CH3O adsorbed on the Ru(0001) surface precovered with 2.0 × 10^14 CH2CHCHCH2/cm², slab area 1.02 × 10⁻¹⁴ cm² per cell; rev-vdW-DF2; d_min(O–Ru), adsorbate O to surface Ru: 2.19 angstrom; adsorbate C–H bond length: 1.10 angstrom; adsorbate C–O bond length: 1.42 angstrom